DFT results

According to DD-PBE0 on HSE06 geometries, P incorporated on the O sublattice in low quartz (SiO₂) (charge 0, spin 1/2, about C1 symmetry, nucleus: O with 2 Si at 1.61 to 1.62 Å, 3.35 Å from the atom with the most spin) has an a_iso(¹⁷O) of -9.38 MHz, a ¹⁷O dipolar hyperfine coupling T (A∥ = a_iso + 2T) of -1.56 MHz, a C_Q(¹⁷O) of -5.54 MHz and a site spin magnetisation (Voronoi-cell integration) of 0.021 electrons.
At the r2SCAN level, a Zn atom (bonded to 4 O; 3.77 Å from the defect) at interstitial H (charge -1; as a hydroxyl; nearest metals Ga at 2.4 Å, Zn at 2.5 Å, Zn at 2.9 Å, Zn at 2.9 Å and Ga at 3.1 Å) in amorphous InGaZnO₄ quenched at 3 K/ps (remark: such values missed their lab check; a learned potential made the glass; metals trap two of the electrons, and in HSE06 such forms are almost never as stable as charge +1) shows a ⁶⁷Zn NMR quadrupolar coupling parameter C_Q of -23.7 MHz and an electric field gradient asymmetry parameter of 0.79.